DFT results

## Si3Ge3N8 (Pm), neutral Si-on-Ge antisite (site 2 of 3), 28-atom cell, from the pure elements
PET-OMat-S (machine-learned potential) results
defect formation enthalpy ΔHf: -2.49 eV

## Au2O4Sr (#88), neutral interstitial Au (Au(i)), 28-atom cell, chemical potentials of the pure elements
rSCAN results
remark: doubtful: it includes the strain energy of another functional's geometry
defect formation enthalpy ΔHf: 4.92 eV

## zincblende titanium monocarbide, neutral H in an interstitial position (H(i)), supercell of 32 atoms, under titanium-rich conditions
LDA results
defect formation enthalpy ΔHf: -0.54 eV

## InPbPt5 (#123), neutral In-on-Pt antisite (In(Pt)) (12-fold site), 28-atom cell, chemical potentials of the pure elements
PW91 results
remark: doubtful: it includes the strain energy of another functional's geometry
defect formation enthalpy ΔHf: -0.13 eV

## ReScTaZn (#216), neutral Zn vacancy (V(Zn)), 32-atom cell, chemical potentials of the pure elements
PBEsol results
defect formation enthalpy ΔHf: 1.56 eV

## Al3As2BP2 (#156), neutral P vacancy (V(P)) (next to 4 Al), 32-atom cell, chemical potentials of the pure elements
LDA results
defect formation enthalpy ΔHf: 3.91 eV

## anatase-type stannic oxide, neutral Li in an interstitial position (Li(i)), supercell of 30 atoms, under oxygen-rich conditions
MACE-MPA-0 (machine-learned potential) results
defect formation enthalpy ΔHf: -1.43 eV

## CoNi2Si6 (#71), neutral Co vacancy (V(Co)), 36-atom cell, chemical potentials of the pure elements
PET-OMat-S (machine-learned potential) results
defect formation enthalpy ΔHf: 2.89 eV